[vdW-DF2] Ba2Au (P-3m1, no. 164): lowest optical phonon at the zone centre (negative if imaginary) = 58.00 cm⁻¹